DFT results

rhombohedral WScMg2O6 (R3, no. 146), R3 order with 25% unlike pairs by r²SCAN → lattice constant a 5.192 Å, lattice constant c 14.02 Å, density 5.681 g/cm³, mean distance to the nearest neighbour 1.997 Å
monoclinic C4H7BrINS2 (Cc, no. 9), at 12 GPa by r²SCAN+D3(BJ) (remark: without LO-TO splitting) → highest zone-center phonon frequency 3261 cm⁻¹
triclinic HgZn4SeTe4 (P1, no. 1), +1.6% biaxial strain in the (001) plane by PET-MAD-S 1.6+D3(BJ) (machine-learned potential) → volume 28.4 Å³ per atom
cubic NbO (Pm-3m, no. 221), +1.5% uniaxial strain along [111] by PET-OMAD-S (machine-learned potential) → energy relative to the unstrained cell 1.873 meV/atom, uniaxial stress, positive in tension 3.342 GPa